Computed values

[r2SCAN+SOC] Rh8Pt in I4/mmm, (100) surface, 8.1 Å film (remark: doubtful: it includes the strain energy of another functional's geometry): E_surf = 2.6 J/m2
[r2SCAN+rVV10] tetragonal HfTiMnRh in P4mm, #99, (110) slab, 8.7 Å thick layer (remark: doubtful): E_surf = 2.4 J/m2
[HSE06] In2Ga2STe3 in R3m, (11-20) surface, 4.1 Å film: E_surf = 0.0 J/m2
[HSE06] Zr2FeIn in P4/mmm, (110) surface, 8.9 Å film (remark: doubtful: it includes the strain energy of another functional's geometry): E_surf = 1.5 J/m2
[PBEsol] tetragonal CuIn2AsSe2 in I-4m2, #119, (100) slab, 4.2 Å thick layer: E_surf = 0.4 J/m2
[PBEsol] NbSn in Cmcm, (001) surface, 11.1 Å film: E_surf = 2.1 J/m2
[HSEsol] hexagonal Ir3Rh in P6_3/mmc, #194, (0001) slab, 11.0 Å thick layer (remark: doubtful: it includes the strain energy of another functional's geometry): E_surf = 3.0 J/m2
[PET-OMat-S (machine-learned potential)] CaIrFeGe2 in I-4m2, (100) surface, 8.1 Å film: E_surf = 1.3 J/m2